Simulation summary

Compound  Symmetry  Functional  Remark  Heat of formation [eV per atom]  observed
YTaN2O  Pmc21  r²SCAN+D3(BJ)-ATM  doubtful: it includes the strain energy of another functional's geometry  -2.24  -
Cs4IrO4  C2/m  vdW-DF-C09  doubtful: it includes the strain energy of another functional's geometry  -1.52  -
In3AlN3As  Pm  DFT (LDA)  doubtful: it includes the strain energy of another functional's geometry  -0.26  -
BaGeF6 (barium fluorogermanate)  R-3m  PBEsol+D3  doubtful: it includes the strain energy of another functional's geometry  -3.32  -
Pt5ZnAl2  Cmmm  hybrid DFT (HSE06)  doubtful: it includes the strain energy of another functional's geometry  -0.96  -
Hf2Si  I4/mcm  DFT (r2SCAN)  -  -0.79  formation enthalpy -190 kJ/mol (298 K)
La2ZnHfO6  R-3  MACE-MPA-0 (machine-learned potential)  -  -3.21  -
YScAg4  C2/m  DFT-PBEsol  -  -0.33  -